Compound; Space group; Theory; Remark; Result
BaMo(BO3)2; P-1; r2SCAN+U; -; volume 12.7 Å³/atom
Sc2MgRuC; P4/mmm; DFT (r2SCAN); metallic, and in good metals electrons carry most of the heat; "bulk over shear modulus 1.58; longitudinal sound speed 7.16 km/s; transverse sound speed 4.19 km/s; mean sound speed 4.65 km/s; Debye temperature 541 K; minimum lattice thermal conductivity 1.3 W/(m K)"